Computed values

| formula | system | functional | remark | atomic s spin population ρ<sub>s</sub> in the PAW sphere [electrons] | p-projected spin density integrated over the atomic PAW sphere [electrons] | d contribution to the atomic spin moment inside the PAW sphere [electrons] |
|---|---|---|---|---|---|---|
| low-density a-InGaZnO<sub>4</sub> (ρ = 5.24 g/cm³) | Ga atom (neighbours O at 1.85, 1.86 and 1.87 Å; nearest metal Ga at 2.95 Å; 1.8 Å from the defect) with the most spin in its sphere at an O vacancy (charge +1; the missing O was bonded to 1 Ga and 3 Zn; nearest metals Ga at 1.8 Å, Zn at 2.5 Å, Zn at 2.5 Å, Zn at 2.7 Å and Zn at 3.7 Å) | DFT (r2SCAN) | a learned potential made the glass; this form is never the stable one in HSE06 | 0.134 | 0.123 | 0.002 |